Computed values

According to r²SCAN molecular dynamics, one impact of a neutral 5 eV H atom on clean Si0.5Ge0.5(100)-p(2×2) surface with buckled dimers (incident along the normal, aimed at a point 0.1 Å from the highest Si atom, on a line that passes 0.10 Å from Si 0.9 Å below the top and 1.97 Å from Ge 3.1 Å below the top, slab at 0 K, depths below the host's highest atom, negative above it) (remark: one trajectory, not a mean) has a r(projectile–nearest atom) at t = 11 fs of 2.11 Å and a r(projectile–nearest atom) at t = 13 fs of 2.77 Å. At the r²SCAN molecular dynamics level, one impact of a neutral 50 eV Xe atom on uncovered (-111) face of HfO2 in the monoclinic phase (incident along the normal, aimed at a point 0.1 Å from the highest Hf atom, on a line that passes 1.69 Å from O at the top and 0.10 Å from Hf 0.9 Å below the top, slab at 0 K, depths below the host's highest atom, negative above it) (remark: one trajectory, not a mean) shows a r(projectile–nearest atom) at t = 45.4 fs of 1.77 Å, a r(projectile–nearest atom) at t = 81.2 fs of 2.94 Å, a r(projectile–nearest atom) at t = 110.9 fs of 3.19 Å, a r(projectile–nearest atom) at t = 139.2 fs of 3.49 Å and a r(projectile–nearest atom) at t = 167.8 fs of 3.95 Å. At the r²SCAN molecular dynamics level, one impact of a neutral 25 eV Ne atom on initially clean buckled-dimer Si(100)-p(2×2) with 13.5 F atoms added per nm² (incident along the normal, on a line that passes 0.72 Å from F 1.0 Å above the top and 1.81 Å from Si 0.2 Å below the top, slab at 0 K, depths below the host's highest atom, negative above it) (remark: one trajectory, not a mean) shows a r(projectile–nearest atom) at t = 27.4 fs of 1.90 Å, a r(projectile–nearest atom) at t = 34.4 fs of 1.72 Å, a r(projectile–nearest atom) at t = 51.6 fs of 2.27 Å, a r(projectile–nearest atom) at t = 80.6 fs of 1.75 Å, a r(projectile–nearest atom) at t = 121.5 fs of 2.33 Å and a r(projectile–nearest atom) at t = 148.1 fs of 3.04 Å. According to r²SCAN molecular dynamics, one impact of a neutral 35 eV Ar atom on restructured bare β-Si3N4(0001) surface (incident along the normal, on a line that passes 1.78 Å from N 0.8 Å below the top and 0.46 Å from Si 1.9 Å below the top, slab at 0 K, depths below the host's highest atom, negative above it) (remark: one trajectory, not a mean) has a r(projectile–nearest atom) at t = 1 fs of 3.40 Å, a r(projectile–nearest atom) at t = 6 fs of 2.87 Å, a r(projectile–nearest atom) at t = 11 fs of 2.41 Å, a r(projectile–nearest atom) at t = 16.2 fs of 2.10 Å, a r(projectile–nearest atom) at t = 21.9 fs of 1.56 Å and a r(projectile–nearest atom) at t = 24.9 fs of 1.49 Å. According to r²SCAN molecular dynamics, one impact of a neutral 15 eV Ar atom on Si-CH3-capped amorphous SiO2 with 4.1 groups per nm² (incident along the normal, aimed at a point 0.1 Å from the middle of the widest gap between the top atoms, on a line that passes 1.83 Å from O 1.7 Å below the top and 1.53 Å from O 2.5 Å below the top, slab at 0 K, depths below the host's highest atom, negative above it) (remark: one trajectory, not a mean; a learned potential made the glass) has a r(projectile–nearest atom) at t = 52.3 fs of 1.97 Å, a r(projectile–nearest atom) at t = 56.8 fs of 1.92 Å, a r(projectile–nearest atom) at t = 107.8 fs of 2.73 Å, a r(projectile–nearest atom) at t = 175.3 fs of 2.87 Å, a r(projectile–nearest atom) at t = 296.8 fs of 2.87 Å and a r(projectile–nearest atom) at t = 392.8 fs of 3.36 Å. At the r²SCAN molecular dynamics level, one impact of a neutral 25 eV Ar atom on reconstructed amorphous Al2O3 with F (incident along the normal, aimed at a point 0.1 Å from the middle of the widest gap between the top atoms, on a line that passes 0.39 Å from Al 1.4 Å below the top and 1.55 Å from O 0.9 Å below the top, slab at 0 K, depths below the host's highest atom, negative above it) (remark: one trajectory, not a mean; a learned potential made the glass) shows a r(projectile–nearest atom) at t = 55.5 fs of 2.57 Å, a r(projectile–nearest atom) at t = 76.1 fs of 2.98 Å, a r(projectile–nearest atom) at t = 118.1 fs of 3.41 Å, a r(projectile–nearest atom) at t = 138.3 fs of 3.55 Å, a r(projectile–nearest atom) at t = 158 fs of 3.40 Å and a r(projectile–nearest atom) at t = 199.7 fs of 3.68 Å.